Na2AcLuSe4 (space group P2/m) | rMS-RPBEl | volume per atom 28.6 Å³/atom
RbLiCdS2 (space group I-4m2) | PET-MAD-S 1.6+D3(BJ) (machine-learned potential) | ΔHf -1.32 eV atom⁻¹
Sc6Co3RuNi2 (space group I4mm) | SevenNet-l3i5 (machine-learned potential) | volume per atom 15.7 Å³/atom
LuVS4 (space group C2/c), constrained to the LuNbS4 lattice | SevenNet-0 (machine-learned potential) | lowest q = 0 optical phonon frequency ν_opt (minus sign if imaginary) 40.93 cm^-1